Computed values

Ag2GeS3 [Cc, monoclinic] by DFT-HSE06 -> lattice parameter a 6.805 Å, lattice parameter b 12.41 Å, c-axis length 6.655 Å, density 4.715 g/cc, nearest-neighbor distance averaged over all atoms 2.311 Å, β angle of the conventional unit cell 105.4 °; vs expt.: Ag2GeS3 (orthorhombic, Cmc21): density = 4.82 g/cm³ (experimental)
Rb4Au4SeS3 [Imm2] by TASK -> directionally averaged hole effective mass (harmonic mean) 1.073 m_e